When Mg2Ti3SnO10 in No. 8 is calculated with LDA (remark: doubtful), the hole effective mass (harmonic mean over directions) is 1.159 m_0.
We ran SevenNet-0 (machine-learned potential) on a sheet of W3SeS5 and found that its E_f is -0.85 eV/atom.
Measurements on bulk Si (Fd-3m) find a smallest direct gap of 3.4 eV (298 K, at Γ). When the (110) facet of diamond cubic Si (7.7 Å film with H-terminated surfaces) is calculated with LDA, the theoretical smallest valence-to-conduction band gap at the same k-point is 1.112 eV.
We ran r2SCAN on a neutral vacancy on the O sublattice (V_{O}) (site 8 of 8) in ZrTi3O8 in No. 6 (supercell of 24 atoms) and found that its theoretical largest gap near EF is 2.997 eV and its theoretical gap between the highest occupied and lowest unoccupied levels is 0.610 eV.
We ran CHGNet 0.3.0 (machine-learned potential) on the (010) surface of Cd3ZnS2Se2 in Cm (4.2 Å film) and found that its surface energy per unit area is 0.16 J m-2.
We ran PBE on the (001) facet of Cu4TiS4 in No. 121 (slab thickness = 16.0 Å) and found that its mean NN distance is 2.309 Å, its extent of the slab's atomic coordinates along the surface normal is 13.48 Å and its shortest nearest-neighbor distance is 2.249 Å.
When the (11-20) facet of ScGaN2 in No. 166 (slab thickness = 7.8 Å) is calculated with MACE-MPA-0 (machine-learned potential), the surface energy per unit area is 1.90 J m-2.
We ran PET-MAD-S 1.6 (machine-learned potential) on a neutral Al vacancy (site 4 of 5) in WMoAl10 in P312 (36-atom cell, from the pure elements) and found that its defect formation energy is 1.65 eV.